1. Cu$_{2}$MgSiSe$_{3}$S in Pmn2$_{1}$: r²SCAN+rVV10 surface energy weighted by Wulff facet area fractions 0.48 J/m2, largest {hkl} Wulff area fraction 32 %, flatness of the minimum-surface-energy crystal shape 1.53
2. Hf$_{2}$V$_{2}$C$_{3}$ in R$\bar{3}$m: r2SCAN surface energy weighted by Wulff facet area fractions 1.947 J/m2, largest {hkl} Wulff area fraction 68 %, flatness of the minimum-surface-energy crystal shape 1, equilibrium crystal shape (ECS) elongation 1.05, equilibrium morphology sphericity 0.89, formation energy of a 5 nm nanoparticle -0.532 eV per atom
3. MgAl$_{2}$O$_{4}$ spinel in Fd$\bar{3}$m: LDA (remark: with most of the surface rearranged) surface energy weighted by Wulff facet area fractions 1.546 J/m2, flatness of the minimum-surface-energy crystal shape 1, equilibrium crystal shape (ECS) elongation 1, formation energy of a 5 nm nanoparticle -3.219 eV per atom; vs experiment: mean surface energy = 1.8 J/m² (spinel, surface enthalpy, derived indirectly, oxide melt solution calorimetry)
4. rutile GeO$_{2}$: r2SCAN surface energy weighted by Wulff facet area fractions 1.40 J/m2, largest {hkl} Wulff area fraction 27 %, flatness of the minimum-surface-energy crystal shape 1, equilibrium crystal shape (ECS) elongation 1.6, equilibrium morphology sphericity 0.93, formation energy of a 5 nm nanoparticle -1.713 eV per atom